DFT results

Within r2SCAN meta-GGA, zincblende indium monophosphide (F-43m) is found to have an E_coh of 3.27 eV/atom. When it is measured, the cohesive energy is 159 kcal/mol (zincblende).

In(OH)3 (R-3) was studied in r2SCAN meta-GGA, where its E_coh equals 3.92 eV/atom.

Within r2SCAN meta-GGA, ottemannite ditin trisulfide (Pnma) is found to have an E_coh of 3.54 eV/atom.

Within r2SCAN meta-GGA, LBO (LBO) is found to have an E_coh of 6.37 eV/atom.